crystal & space group & measured & theory & computed energy band gap [eV] \\
\hline
BaHfV$_2$O$_8$ (barium hafnium vanadium oxide) & C2/m & - & r2SCAN & 3.5 \\
Li$_6$Mg$_5$In$_4$Cl$_{20}$ (lithium magnesium indium chloride) & C2/m & - & HSE06 & 4.1 \\
Ba$_3$ZrO$_5$ (barium zirconium oxide) & Pmm2 & - & HSE06 & 4.2 \\
BaPbSi2O6 & Cmcm & - & an optimally tuned hybrid with spin-orbit coupling & 6.1 \\
antimony trichloride & P6$_3$/m & - & DD-r2SCANH with spin-orbit coupling & 3.9 \\
LuGeF7 & P21 & - & r2SCAN & 6.5 \\
intermetallic V$_3$Sn & Pm$\bar{3}$n & band gap = 0 eV (A15, a metal, no gap) & r2SCAN & 0.0 \\
TlCu$_2$TaS$_4$ (thallium copper tantalum sulfide) & Ama2 & - & HSE06 & 2.6 \\